Q: What does r2SCAN on a learned potential's geometries give for an added oxygen atom in amorphous Ta<sub>2</sub>N (average over simulation cells) (remark: a learned potential made the glass; too high, as those sites weren't relaxed in DFT)?
A: The median energy of its other sites above the most stable is 1.87 eV.